## Y$_{4}$As$_{3}$N in Pm$\bar{3}$m
PET-OMat-S (machine-learned potential) results
remark: doubtful: the cell and its end members may not have kept one structure
energy of mixing from YN and YAs in the Fm-3m structure: 292.1 meV/atom

## Y$_{4}$AsN$_{3}$ in Pm$\bar{3}$m
GGA-PBEsol results
remark: doubtful: the cell and its end members may not have kept one structure
energy of mixing from YN and YAs in the Fm-3m structure: 402.7 meV/atom